DFT results

SevenNet-0 (machine-learned potential) run on YHf2N3 (P-3m1), +2% uniaxial strain along [0001], other dimensions held finished: strain energy Es = 4.796 meV atom⁻¹, longitudinal stress in uniaxial tension (+) or compression (−) = 6.098 GPa